First-principles data

Formula  Theory  Remark  Zero-point correction to the translocation barrier relative to the initial adsorption site [eV]
one Br atom on free-standing graphene with a single C vacancy whose 3 rim atoms are replaced by N  r2SCAN+rVV10  bonds of the sheet break open; the atom probably desorbs more easily than it passes  0.02